DFT results

| Formula | Space group | Theory | Result |
|---|---|---|---|
| MgCd3Hg2Se2Te4 | P1 | hybrid DFT (HSE06) | average distance between Mg and its 4 nearest neighbours 2.713 Å |
| CaMgAsN3 | P21 | DFT (r2SCAN) | average distance between Mg and its 4 nearest neighbours 2.082 Å; average distance between Ca and its 4 nearest neighbours 2.422 Å |
| Mg2Ge2P3As | C2 | hybrid DFT (HSE06) | average distance between Mg and its 4 nearest neighbours 2.560 Å |
| Mg2Hg2RhNi | C2 | DFT-PBEsol | average distance between Mg and its 4 nearest neighbours 2.661 Å; average distance between Hg and its 4 nearest neighbours 2.661 Å |
| Cd2Mg3ZnTe6 | P1 | DFT (r2SCAN) | average distance between Mg and its 4 nearest neighbours 2.792 Å |
| MgZn3Si2O8 | Cm | hybrid DFT (HSE06) | average distance between Mg and its 4 nearest neighbours 2.044 Å; average distance between Zn and its 4 nearest neighbours 2.065 Å |
| Hg3Mg2Zn2Se7 | P1 | hybrid DFT (HSE06) | average distance between Mg and its 4 nearest neighbours 2.578 Å |
| Mg2ZnO3 | Cmc2_1 | DFT (r2SCAN) | average distance between Mg and its 4 nearest neighbours 1.967 Å |
| MgZn3S2Te2 | C2 | DFT (r2SCAN) | average distance between Mg and its 4 nearest neighbours 2.610 Å; average distance between Zn and its 4 nearest neighbours 2.503 Å |
| Ca4Mg4SeSTe6 | Pm | DFT (r2SCAN) | average distance between Mg and its 4 nearest neighbours 2.759 Å; average distance between Ca and its 4 nearest neighbours 3.028 Å |
| MgSiP2 | Cm | hybrid DFT (HSE06) | average distance between Mg and its 4 nearest neighbours 2.517 Å |
| Mg5ZnSe6 | Cm | DFT (r2SCAN) | average distance between Mg and its 4 nearest neighbours 2.568 Å; average distance between Zn and its 4 nearest neighbours 2.494 Å |
| Mg2Zn3SSe4 | Cm | hybrid DFT (HSE06) | average distance between Mg and its 4 nearest neighbours 2.538 Å |